Simulation summary

At the DFT-PBEsol level, a sheet of Si6As5P shows an E<sub>mix</sub> (reference: SiP and SiAs sheets of the same type) of 3.175 meV atom⁻¹.